V<sub>6</sub>O<sub>7</sub>F<sub>5</sub> in Amm2, orthorhombic (Amm2 ordering, 62% unlike pairs) was studied in WC, where its net magnetization equals 0.61 Bohr magnetons per atom.